Q: What does GGA-PBEsol give for tetragonal LiMgPS$_4$ in #82?
A: The maximum thickness-shear electromechanical coupling coefficient k² is 6.7 %, the max. clamped-film piezoelectric constant e31,f is 0.40 C/m2 and the largest ratio of the squared effective piezoelectric coefficient e$_{31}$,f to the absolute permittivity is 2.4 GPa.

Q: What does r2SCAN+rVV10 give for monoclinic KSbP$_2$Se$_6$ in #4?
A: The maximum thickness-shear electromechanical coupling coefficient k² is 3.4 %, the max. clamped-film piezoelectric constant e31,f is 0.22 C/m2 and the largest ratio of the squared effective piezoelectric coefficient e$_{31}$,f to the absolute permittivity is 0.4 GPa.

Task: estimate the r²SCAN result for monoclinic Na$_3$Sm$_2$(BO$_3$)$_3$ in #8.
Answer: maximum thickness-shear electromechanical coupling coefficient k² 29.8 %, max. clamped-film piezoelectric constant e31,f 2.11 C/m2 and largest ratio of the squared effective piezoelectric coefficient e$_{31}$,f to the absolute permittivity 19.9 GPa

Task: estimate the r²SCAN result for Pr4O4Se3 in Amm2.
Answer: maximum thickness-shear electromechanical coupling coefficient k² 36.3 %

Q: What does r²SCAN give for triclinic Mg$_5$ScAl$_7$Si$_5$N$_{18}$ in #1?
A: The maximum thickness-shear electromechanical coupling coefficient k² is 11.6 %, the max. clamped-film piezoelectric constant e31,f is 1.50 C/m2 and the largest ratio of the squared effective piezoelectric coefficient e$_{31}$,f to the absolute permittivity is 20.4 GPa.

Task: estimate the GGA-PBEsol result for cubic KTa$_4$O$_9$F$_3$ in #198.
Answer: maximum thickness-shear electromechanical coupling coefficient k² 0.0 %, max. clamped-film piezoelectric constant e31,f 0.01 C/m2 and largest ratio of the squared effective piezoelectric coefficient e$_{31}$,f to the absolute permittivity 0.0 GPa